Calculated properties

When the etch step (*O)3SiH + HF(g) + H2O(g) → (*O)2SiHF + *OH + H2O(g) (HF breaking the Si-O back bond, with H2O as the proton's relay) on (101) face of α-cristobalite SiO$_2$ carrying 4.9 Si–H per nm² (1.63 nm² surface cell) is calculated with HSE06-D3(BJ)//r2SCAN+rVV10 with a ωB97M-V cluster correction (remark: not checked against measurements; a better way to the gas may need less), the desorption energy of the gaseous product is 0.48 eV.
We ran rev-vdW-DF2 on the reaction SiH$_4$* + F* → SiH$_3$* + HF* on Si-terminated tetragonal WSi$_2$(112) precovered with 16.9 F per nm² (surface cell area 1.24 nm²) (remark: not checked against measurements; the surface itself rearranges; the layer rearranges into a lower form than its reference; the layer rearranges into a higher form than its reference, and a lower one may exist; the layer has a lower arrangement that the search missed; may include a further rebuilding of the surface) and found that its reaction energy (each species adsorbed separately) is 1.00 eV.
When the reaction Cu(PMe3)* + I* → Cu vacancy + CuI(PMe3)(g) at a top Cu atom (originally bonded to 3 I) on CuI (110) surface (1.52 nm² surface cell) is calculated with HSE06-D3(BJ)//r2SCAN+rVV10 (remark: not checked against measurements; includes a rearrangement of the surface; the vacancy's form may be peculiar to r2SCAN+rVV10), the desorption energy of the etch product is 3.62 eV.
When the reaction 1/2 [CoCl2]2(g) + 5/6 Si3H8(g) → CoSi2(s) + 1/2 SiCl4(g) + 10/3 H2(g) is calculated with ωB97M-V with measured sublimation enthalpies and rev-vdW-DF2's formation energy of the solid (remark: this method missed its lab check), the reaction enthalpy at 298 K is -3.85 eV.
When the surface reaction Ti(C$_6$H$_6$)$_2$_ads → Ti(C$_6$H$_6$)_ads + C$_6$H$_6$_ads at the N/Ti-terminated (100) surface of TiN is calculated with r2SCAN+rVV10//rev-vdW-DF2 (remark: the same calculation in rev-vdW-DF2 missed its lab check; the path may rise further; only an estimate, as no saddle converged), the activation barrier from the adsorbed reactant is 1.98 eV and the energy of the transition state relative to the gas-phase reactant is 0.83 eV.
When an O atom (bonded to 3 Ga; 3.21 Å from the defect) at an O vacancy with one H 3.0 Å away (charge -1; as H on metal; the missing O was bonded to 3 Ga; the metals nearest to the vacant site are Ga at 1.0 Å, Ga at 1.8 Å, Ga at 2.5 Å, Ga at 3.0 Å and Ga at 3.2 Å) in a-Ga$_2$O$_3$ is calculated with HSE06 on r2SCAN geometries (remark: such values missed their lab check; a learned potential made the glass; metals trap two of the electrons; includes a lasting rearrangement of the glass), the quadrupole coupling C_Q of ¹⁷O is 7.08 MHz.
When the etch step (*N)2(*NH)SiCl + HF(g) → (*N)(*NH)SiClF + *NH (HF breaking the Si-N back bond (to *N)) on β-Si3N4(0001) with 6.0 NH2 and 6.0 NH per nm² (1.50 nm² cell) is calculated with rev-vdW-DF2//r2SCAN+rVV10 (remark: r2SCAN+rVV10 missed its lab check on barriers; a higher saddle may lie on the way; the saddle covers only a later part of the step), the activation barrier (from the adsorbed state) is 1.62 eV and the transition-state energy (relative to the separated reactants) is 0.85 eV.
We ran optB88-vdW//rev-vdW-DF2 on the reaction Ru(C2H5)Cp(CO)2* → RuCp(CO)2* + C2H5* on Ru(10-15) precovered with 8.9 O per nm² (surface cell area 1.69 nm²) (remark: the same calculation in rev-vdW-DF2 missed its lab check on clean surfaces' barriers; the layer rearranges into a higher form than its reference, and a lower one may exist; the layer has a lower arrangement that the search missed; the program warned about an electronic state; the search may have missed a lower arrangement of the layer) and found that its activation barrier from the adsorbed reactant is 1.15 eV.
We ran PBEsol on Al-site Ti at the Σ11 (113) symmetric grain boundary ([1$\bar{1}$0] tilt axis) of L12-type Al$_3$Sc (1 solute atom per 1.11 nm²) (remark: not checked against measurements) and found that its Rice-Wang change in the work of separation per solute atom (negative if embrittling) (solute at its most stable site on either fracture surface) is 0.14 eV.
We ran r2SCAN with a full core hole on an O atom (neighbours Ga at 2.00 Å (which has 5 O), In at 2.09 Å (5 O), In at 2.13 Å (6 O)) in amorphous ternary oxide containing indium and gallium in a mole ratio of 1 to 1 (pristine, quenched model 7, 1 eV broadening, energies calibrated against the measured ZnO peak) (remark: such values missed their lab check; a learned potential made the glass) and found that its onset of the O K-edge absorption (where the cross-section reaches 0.25 Mb) is 531.63 eV, its centroid of the O K-edge absorption (over 528 to 548 eV) is 538.43 eV, its peak energy of the O K-edge absorption (1st of 2 peaks) is 534.9 eV and its peak energy of the O K-edge absorption (2nd of 2 peaks) is 538.1 eV.
When one impact of a neutral 50 eV Ar atom on Si(100)-(2×1), with one F on each dimer atom (incident at 75° from the normal, on a line that passes 1.24 Å from F 1.5 Å above the top and 0.74 Å from F 1.5 Å above the top, slab at 0 K, depths below the host's highest atom, negative above it) is calculated with r2SCAN molecular dynamics (remark: one trajectory, not a mean), the kinetic energy of the projectile (at 98.2 fs) is 42.53 eV.
When the Ti-vacancy pair (Ti$_{\mathrm{Mg}}$–Vac$_{\mathrm{Mg}}$) in MgO (Fm$\bar{3}$m) (charge -2, spin 1, about C2v symmetry, nucleus: Ti with 6 O at 2.09 to 2.21 Å, part of the defect and with the most spin) is calculated with r2SCAN on HSE06 geometries (remark: not checked against measurements), the quadrupole coupling eQVzz/h of ⁴⁷Ti is -34.2 MHz.